According to DFT-r2SCAN, the (103) surface of KPd2Pb2 (space group I4/mmm) (remark: perhaps lowered by a distortion) has a surface energy per unit area of 0.4 J/m^2.
According to DFT-r2SCAN, pyrochlore La2Hf2O7 (space group Fd-3m) has a ΔEf of -3.8 eV/atom.
According to DFT-r2SCAN, YCuSi2 (yttrium copper silicide) (space group No. 63) has a ΔEf of -0.6 eV/atom.
According to DFT-r2SCAN, the (103) surface of SrCu2Si2 (strontium copper silicide) (space group No. 139) has a surface energy per unit area of 1.0 J/m^2.
According to r2SCAN+rVV10, ordered Sn0.5Ge0.5 (space group No. 216) has a bulk elastic modulus of 57 GPa.
At the r2SCAN+rVV10 level, K2Zn3GeP4 (space group No. 21) shows a crystal density of 3.63 g/cc and a cohesive energy of the solid of 2.91 eV/atom.
At the DFT-r2SCAN level, BaSr2AlO4F (space group No. 140) shows a net spin moment of 0.0 μB/atom.
At the DD-r2SCANH with spin-orbit coupling level, CuZnBeInSe4 (space group No. 82) shows a DD-r2SCANH minimum direct gap minus fundamental gap of 0.00 eV.
At the DFT-r2SCAN level, InSb4Te7 (space group No. 164) shows a ΔEf of -0.2 eV/atom.
At the DFT-r2SCAN level, the (001) surface of NbCuGe (niobium copper germanide) (space group No. 129) shows a surface energy per unit area of 1.8 J/m^2.
According to DFT-HSE06, SiO2 (silicon dioxide) (space group No. 122) has a HSE06 lattice thermal conductivity in the a direction at 300 K from the phonon BTE of 8.72 W/(m·K), a lattice thermal conductivity along the b axis at 300 K from the Boltzmann transport equation with HSE06 of 8.72 W/(m·K), a c-axis κl at T = 300 K obtained by solving the BTE at the HSE06 level of 8.37 W/(m·K), a phonon mean free path at 50% cumulative lattice thermal conductivity at 300 K (BTE, HSE06) of 6.6 nm, a mean phonon thermal conductivity κph at 300 K for isotopically pure material (Boltzmann transport, HSE06) of 8.62 W/(m·K) and a τ_4ph⁻¹/τ_tot⁻¹ for heat-carrying phonons at T = 300 K (HSE06, Boltzmann equation) of 33.2 %. As measured, SiO2 (quartz, P3121) has a thermal conductivity of 7.44 W/(m K) (single crystal, in the basal plane, 255.4 K) and a thermal conductivity of 0.104 W/(cm K), or 10.4 W/(m K) (single crystal, along c, 300 K, recommended values, high purity).
At the DFT-r2SCAN level, ScInTe3 (scandium indium telluride) (space group No. 36) shows a net spin moment of 0.0 μB/atom.
At the r2SCAN with the gap of HSE06, with independent particles level, ordered Ge0.5Si0.5O2 (space group No. 152) shows a k (film, λ = 193 nm) of 0.00 and an optical constant n of the film at a wavelength of 193 nm of 1.77.
At the DFT-r2SCAN level, AgCu2PS4 (space group No. 31) shows a crystal density of 4.45 g/cc, a decomposition energy ΔEd (compound minus competing phases) of -2 meV/atom and a cohesive energy of the solid of 3.56 eV/atom.
According to Eliashberg theory (on r2SCAN's linear response, with PBEsol's spin-orbit correction), Hf2NbIn intermetallic (space group No. 225) (spin-orbit: if heavy) has a Tc from the isotropic Eliashberg equations using r2SCAN with any SOC correction applied of 0.7 K, an anisotropic Eliashberg Tc (r2SCAN, with any spin-orbit correction) of 0.7 K, an EPC constant λ of 0.48, an ω_log of 12.2 meV, a γ (r2SCAN, with SOC correction if any) of 10.94 mJ/(mol K²) and a clean-limit λL (r2SCAN, SOC-corrected where applicable) of 57 nm.
According to DFT-r2SCAN, the (11-21) surface of Ta2C (space group P-31m) has a surface energy per unit area of 2.9 J/m^2.